When the band of the bend of OH bonded to two Hf (the 2nd highest in wavenumber of 3 such; one mode per cell) at the reacting site before the step O-H* + SiMe3(NMe2) → O-SiMe3* + HNMe2 on hydroxylated m-HfO2(001) surface at a bridging OH coverage of 7.6 nm⁻² (1.1 nm² cell) is calculated with r²SCAN+rVV10 (remark: such values missed their lab check in r2SCAN+rVV10), the harmonic frequency is 716 cm^-1 and the harmonic frequency of the deuterated isotopologue (D replacing H) is 550 cm^-1.
We ran r²SCAN on substitutional C on the Si site complexed with substitutional F on the O site in low quartz (SiO2) (charge 0, C1 symmetry, local vibrational mode: the 3rd highest of 4, in a phonon gap) (remark: its lab check passed, but had no case like this; may lie within the host's longitudinal optical band) and found that its harmonic vibrational frequency is 911 cm^-1 and its harmonic LVM frequency (defect carbon as ¹³C instead of ¹²C) is 907 cm^-1.